r²SCAN+D3(BJ)-ATM gives lithium niobite (space group P6_3/mmc) (-3% strain along [11-20], no Poisson relaxation) a static ε_r of 13.6.

HSE06 predicts that Hf2ZrPt3Ni3Zn3 (space group Imm2) (remark: doubtful: the cell and its end members may not have kept one structure) has a HfPtNiZn–ZrPtNiZn mixing energy (F-43m endmembers as reference) of 0.096 meV per atom.

As measured, YVO4 (I41/amd) has a refractive index of 2.1 (tetragonal, single crystal, average index) and a size of the birefringence of 0.2225 (single crystal, at 633 nm, 298 K). PBEsol gives wakefieldite (yttrium vanadate) a frequency of the lowest Γ-point optical mode (negative values denote imaginary frequencies) of 88.92 1/cm, an average ε_∞ of 4.302, a polarization-averaged long-wavelength refractive index of 2.074 and a Δn (n_e − n_o) of 0.209.

BLYP predicts that W2IrRu (space group Cmmm) has a mean atomic volume of 15.7 Å^3/atom.

HSE06 predicts that Ge2BiGaTe5 (space group Cm) has a formation energy from the elements of -0.12 eV/atom.

PBEsol gives BaAgZn2Ga (space group Imm2) a compression modulus of 55 GPa.

HSE06 predicts that AuAsTe4 (space group C2/m) (-1.5% [100] uniaxial strain) has a mean atomic volume of 26.3 Å^3/atom.

LAK gives titanium monoarsenide (space group P6_3/mmc) (+4.5% strain along [11-20], no Poisson relaxation) an electronic density of states near the Fermi level (within about 0.2 eV) of 0.517 states/eV per atom, a strain energy of 21.79 meV per atom and a uniaxial stress σ (positive in tension) of 7.712 GPa.

LDA predicts that L12 PdCu3 has a formation energy from the elements of -0.09 eV/atom.

PBEsol predicts that BeZnSe2 (space group Pna2_1) (under 3 GPa pressure) (remark: without LO-TO splitting) has a maximum zone-center phonon frequency (no LO-TO splitting) of 544 1/cm.

mBEEF gives TiWTaC3 (space group Imm2) a computed E_g of 0.00 eV.

PET-OMAD-S (machine-learned potential) gives chalcopyrite ZnGeSb2 ((001) plane strained biaxially by -1.5%) a strain energy of 2.691 meV per atom and a mean in-plane normal stress in the tension-positive convention of -1.051 GPa.

PBEsol predicts that Sn3AuN (space group Pm-3m) has a formation energy from the elements of 0.40 eV/atom.

Measurements on unstrained CuI (F-43m) find a band gap of 2.9 eV (298 K, direct). HSEsol gives copper monoiodide (space group F-43m) (same cell size and shape as CuAt) a computed E_g of 2.37 eV.

vdW-DF3-opt2 gives Hf2B (space group R-3m) a formation energy from the elements of -0.49 eV/atom.

As measured, unstrained ZnS (sphalerite, F-43m) has an electronic permittivity of 5.2 and a refractive index of 2.368 (visible). r2SCAN predicts that 4H-zinc monosulfide (shear strain of +2.25% between the [1-100] and [11-20] directions) has a frequency of the lowest Γ-point optical mode (negative values denote imaginary frequencies) of 56.36 1/cm, an average ε_∞ of 5.412 and a polarization-averaged long-wavelength refractive index of 2.326.

HSE06 predicts that La5LiS8 (space group I-4) has a computed E_g of 2.80 eV.

TASK predicts that In3AlAsSb3 (space group R3m) (remark: doubtful: the gap is so narrow that the bands may be inverted) has a m_h* (harmonic average over directions) of 0.073 m_0.

PBEsol gives LaAu2Zn2 (space group I4/mmm) (+1.5% uniaxial strain along [001]) a mean atomic volume of 20.3 Å^3/atom.

PBEsol predicts that Rb2PdAuF6 (space group Fm-3m) has a mean atomic volume of 16.4 Å^3/atom.

PBEsol gives GaVO4 (space group C2/m) (remark: doubtful) a m_e* of 1.71 m_0.

HSEsol gives HfSc3Ir2 (space group Fmm2) (same cell size and shape as HfSc3Co2) an electronic density of states near the Fermi level (within about 0.2 eV) of 0.602 states/eV per atom.

r2SCAN predicts that pyrochlore lutetium stannate has a frequency of the lowest Γ-point optical mode (negative values denote imaginary frequencies) of 52.40 1/cm, an average ε_∞ of 4.061, a polarization-averaged long-wavelength refractive index of 2.015 and a Δn (n_e − n_o) of 0.000.

TASK predicts that RbBiIn2I6 (space group R3) has a m_h* (harmonic average over directions) of 0.601 m_0.